DFT results

Calculations on the product complex of the gas-phase ligand exchange Co(tmeda)Cl2 + SiH2I2 → Co(tmeda)ClI + SiH2ClI (quartet; tmeda: tetramethylethylenediamine) with ωB97X-D3(BJ) yield a Co-Cl distance (bond that the reaction breaks) of 3.61 Å, a Co-Cl Mayer bond order (bond that the reaction breaks) of 0.03, a Si-I distance (bond that the reaction breaks) of 4.27 Å, a Si-I Mayer bond order (bond that the reaction breaks) of 0.00, a Co-I distance (bond that the reaction forms) of 2.54 Å and a Co-I Mayer bond order (bond that the reaction forms) of 0.91.